When an additional rhodium atom in the amorphous Ti42Si8N50 matrix (relaxation started from the biggest holes in the network, averaged over sites) is calculated with r2SCAN (remark: a learned potential made the glass), the electrons lost by Rh at its resting site (Bader analysis) is -0.60 e, the atoms-in-molecules (AIM) volume of Rh at its stable site is 20.4 Å3, the magnetic moment of Rh at its equilibrium site is 0.0 Bohr magnetons and the equilibrium distance between Rh and the closest atom is 2.08 angstrom.
We ran r²SCAN on r²SCAN+rVV10 geometries on a surface Rh atom (bonded to 9 Rh, and to Cl of the adsorbate; level with the adsorbate-free surface's top heavy atom; one of 3 alike) beside reacted SiMe3Cl (split into C2H6Si (on Rh), CH3 (on Rh) and Cl (on Rh)) on uncovered (111) face of rhodium (coverage 1.01 × 10¹⁴ cm⁻²) (remark: other products may be lower) and found that its atoms-in-molecules (AIM) charge on Rh in the ground state is 0.06 e and its net Bader charge of the core-ionized rhodium atom, core-hole charge included is -0.06 e.
When one Rh atom on free-standing monolayer 1H-MoS2 with one S vacancy in the upper face (where it lands from above) is calculated with r²SCAN+rVV10, the q_Bader(Rh) is -0.08 e, the μ_Rh (Hirshfeld) is 0.83 Bohr magnetons, the total spin moment of the cell is 1 Bohr magnetons and the shortest Rh–Mo distance d_min is 2.55 angstrom.
We ran r²SCAN+rVV10 on a single Rh atom on freestanding graphene containing a 21.8° tilt grain boundary composed of 5-7 rings (adatom at its binding site) and found that its q_Bader(Rh) is 0.33 e, its μ_Rh (Hirshfeld) is 0.71 Bohr magnetons, its total spin moment of the cell is 1 Bohr magnetons and its shortest Rh–C distance d_min is 2.10 angstrom.
When Rh on Ru's site in amorphous Ru50Ti50 (mean over sites) is calculated with r2SCAN (remark: a learned potential made the glass), the q_Bader(Rh) is -1.23 e, the volume of the Bader basin of Rh is 19.6 Å3, the magnetic moment on Rh is 0.0 Bohr magnetons and the distance from Rh to its nearest neighbor is 2.48 angstrom.
When Rh adatom on freestanding h-BN (monolayer) with a four-atom pore, made by removing one N and its three neighbours, with all 6 rim atoms replaced by O (adatom at its binding site) is calculated with r²SCAN+rVV10, the q_Bader(Rh) is 0.20 e, the μ_Rh (Hirshfeld) is 1.00 Bohr magnetons, the total spin moment of the cell is 1 Bohr magnetons, the shortest Rh–O distance d_min is 2.12 angstrom and the shortest Rh–B distance d_min is 2.18 angstrom.
When rhodium at a substitutional copper site at the extrinsic stacking fault on the (111) plane in copper in Fm-3m, #225 is calculated with r2SCAN, the Bader charge on Rh at the site closest to the fault plane is -0.42 e, the nearest-neighbor distance of Rh on the site nearest the fault plane is 2.555 angstrom, the Bader charge of Rh far from the fault is -0.42 e, the shortest bond length of Rh in the bulk-like region away from the fault is 2.556 angstrom and the defect relaxation volume away from the fault, in the bulk-like region is 3.0 Å3.
We ran r2SCAN on Rh on Ti's site in amorphous Ti38B25N37 (mean over sites) (remark: a learned potential made the glass) and found that its q_Bader(Rh) is -0.06 e, its volume of the Bader basin of Rh is 17.0 Å3, its magnetic moment on Rh is 0.0 Bohr magnetons and its distance from Rh to its nearest neighbor is 2.07 angstrom.
We ran r2SCAN on W-site Rh in amorphous W4N (averaged over sites) (remark: a learned potential made the glass) and found that its q_Bader(Rh) is -0.76 e, its volume of the Bader basin of Rh is 16.7 Å3, its magnetic moment on Rh is 0.0 Bohr magnetons and its distance from Rh to its nearest neighbor is 2.36 angstrom.
We ran r2SCAN on Ni-site Rh in amorphous Ni50Ta50 (averaged over sites) (remark: a learned potential made the glass) and found that its q_Bader(Rh) is -1.20 e, its volume of the Bader basin of Rh is 17.3 Å3, its magnetic moment on Rh is 0.0 Bohr magnetons and its distance from Rh to its nearest neighbor is 2.46 angstrom.
When an additional rhodium atom in the amorphous Ti42C17N41 matrix (relaxation started from the biggest holes in the network, averaged over sites) is calculated with r2SCAN (remark: a learned potential made the glass), the electrons lost by Rh at its resting site (Bader analysis) is 0.05 e, the atoms-in-molecules (AIM) volume of Rh at its stable site is 17.6 Å3, the magnetic moment of Rh at its equilibrium site is 0.0 Bohr magnetons and the equilibrium distance between Rh and the closest atom is 2.04 angstrom.
When an additional rhodium atom in the amorphous Ru50Zr50 matrix (relaxation started from the biggest holes in the network, averaged over sites) is calculated with r2SCAN (remark: a learned potential made the glass), the Bader effective charge of Rh at the easiest hop's saddle, positive for electron loss is -1.31 e, the Bader volume of Rh at the transition state of the easiest hop is 21.0 Å3, the magnetic moment on Rh at the transition state for the lowest-energy-barrier hop is 0.0 Bohr magnetons and the nearest-neighbour distance of Rh at the saddle point of the lowest-barrier hop is 2.50 angstrom.
We ran r2SCAN on an extra Rh atom in amorphous Cu50Zr50 (relaxed from the largest voids, mean over sites) (remark: a learned potential made the glass) and found that its Bader effective charge of Rh at the easiest hop's saddle, positive for electron loss is -1.57 e, its Bader volume of Rh at the transition state of the easiest hop is 22.2 Å3, its magnetic moment on Rh at the transition state for the lowest-energy-barrier hop is 0.0 Bohr magnetons and its nearest-neighbour distance of Rh at the saddle point of the lowest-barrier hop is 2.47 angstrom.
We ran r2SCAN on an extra Rh atom in amorphous Ti35Al15N50 (relaxed from the largest voids, mean over sites) (remark: a learned potential made the glass) and found that its electrons lost by Rh at its resting site (Bader analysis) is -0.43 e, its atoms-in-molecules (AIM) volume of Rh at its stable site is 19.2 Å3, its magnetic moment of Rh at its equilibrium site is 0.0 Bohr magnetons and its equilibrium distance between Rh and the closest atom is 2.05 angstrom.